DFT results

When monoclinic RbGdIn8Ga2Te12 in #5 is calculated with r²SCAN+rVV10, the calculated density is 5.97 g/cm³, the ΔE vs. competing phases is 99 meV atom⁻¹ and the E_coh is 3.12 eV per atom.